Calculated properties

chalcopyrite NaPN<sub>2</sub> (110) surface, 7.0 Å film / HSE06+D3(BJ)-ATM / calculated minimum direct energy gap 4.369 eV
Tl2O (space group R-3m), sheet, 1 layer / PBEsol+D3(BJ) / calculated minimum direct energy gap 0.849 eV